First-principles data

PuGa5 in Immm by r²SCAN -> energy of formation -0.29 eV/atom
CrBrCl₂ in #12 by r2SCAN+rVV10 -> energy of formation -1.42 eV/atom
Ni₄TiGeO₈ in #216 by r2SCANh -> energy of formation -2.00 eV/atom
Ga₄NbO₈ in #12 by r²SCAN -> energy of formation -2.23 eV/atom
Co3Os in P-6m2 by r²SCAN -> energy of formation 0.17 eV/atom
ZnPdTeO6 in P42nm by r2SCAN+rVV10 -> energy of formation -1.06 eV/atom
Sr2NiRh2 in Cmce by GGA-PBEsol -> energy of formation -0.13 eV/atom
VBO₄ in #82 by r2SCAN+rVV10 -> energy of formation -2.50 eV/atom
Ni3Ir8 in C2/m by r²SCAN -> energy of formation 0.01 eV/atom
Na₂BeF₄ in #14 by r²SCAN -> energy of formation -3.25 eV/atom
CaIn₂O₄ in #227 by r2SCAN+rVV10 -> energy of formation -2.30 eV/atom
Tb₂Cr₂C₃ in #12 by r²SCAN -> energy of formation -0.35 eV/atom
Sr₆ScAl(BO₃)₆ in #148 by r²SCAN -> energy of formation -3.14 eV/atom
Gd₂Fe₂I in #194 by r²SCAN -> energy of formation -0.45 eV/atom
Sc3Se4 in Cmmm by r²SCAN -> energy of formation -1.96 eV/atom
sulphotsumoite (Bi₃Te₂S) by rev-vdW-DF2 -> energy of formation -0.25 eV/atom